Simulation summary

LDA gives 1L HfS2 on 1L ZrS2 with parallel alignment and AbC-AbC stacking order (sites lettered from the bottom, anions in capitals, strained to a common lattice) (remark: not checked against measurements) a VB edge position relative to E_vac on the upper side of -6.393 eV and a vacuum-aligned CBM (top-side vacuum reference) of -5.567 eV.

RPBE on r²SCAN+rVV10 geometries predicts that one Ni atom on free-standing pristine monolayer 1T-SnS2 (remark: not checked against measurements) has an energy barrier for passing through the monolayer from the landing site of 2.17 eV.

DD-PBE0 on HSE06 geometries gives the (C_i–C_i) defect complex in Si (charge -1, spin 1/2, about Cs symmetry, nucleus: Si with 4 Si at 2.32 to 2.36 Å, 3.43 Å from the atom with the most spin, mean of 2 alike) (remark: the isotropic part lacks core polarization) a ²⁹Si isotropic hyperfine coupling constant of -34.4 MHz and a silicon-29 dipolar hyperfine coupling constant (A∥ − A_iso)/2 of -4.65 MHz.

transition-state theory on r²SCAN+rVV10 (no better than guessing on published processes) gives the initial uptake of (1-ethyl-1,4-cyclohexadiene)(ethylbenzene)ruthenium after the inhibitor ethanol (100 Pa; a layer with a one-molecule gap in each cell wherever it stays) on bare TiN(100) versus amorphous Si3N4 with 4.3 NH2 and 4.3 NH per nm² (precursor at 10 Pa) (remark: this method missed its lab check on sticking probabilities; first steps on ideal surfaces, not a film's selectivity; one patch of a glass that a learned potential made; the slab has a lower form; this approach missed its lab check on selectivity; uptake on Si3N4 is rough; uptake on TiN(100) may be too low) an orders of magnitude in uptake-rate ratio, TiN(100) over Si3N4, at 250 °C of -23.4 and an orders of magnitude in uptake-rate ratio, TiN(100) over Si3N4, at 350 °C of -20.1.

a collision-limit estimate on r²SCAN-D4//PBE0-D3(BJ) with Lindemann falloff predicts that the gas-phase reaction WO2Br2 → WO2Br + Br (remark: not checked against measurements) has a log10 of the upper limit to the rate constant in s⁻¹ at 300 °C in 100 Pa of N2 of -19.6.

rev-vdW-DF2 predicts that the decomposition of adsorbed Al(CH3CH(CH2)CH3)Cl to adsorbed AlCl and CH3CH(CH2)CH3 on the Al/Ni termination of NiAl(110) (remark: this method puts whole depositions too far uphill) has a reaction energy with each species adsorbed separately of 0.60 eV.

rev-vdW-DF2//r²SCAN+rVV10 predicts that the etch reaction CoCl2(s) + 2 HBr(g) → CoBr2(g) + 2 HCl(g) of bulk CoCl2 (space group R-3m) (remark: only r2SCAN+rVV10 has a lab check's verdict) has an overall energy of reaction per atom etched of 1.62 eV.

r2SCAN gives O at an interstitial site in amorphous In-Ga oxide (In:Ga = 1:2 at. ratio) (at a site where it rests at charge 0 as a peroxide ion, with O bonded to Ga at 1.90 Å, Ga at 2.05 Å, and O bonded to Ga at 1.97 Å, Ga at 2.01 Å) (remark: a learned potential made the glass; not checked against measurements, and a related check on crystals missed; a single hole may be bound too weakly; one site in one model; includes a lasting rearrangement of the glass) a U_eff of -0.45 eV.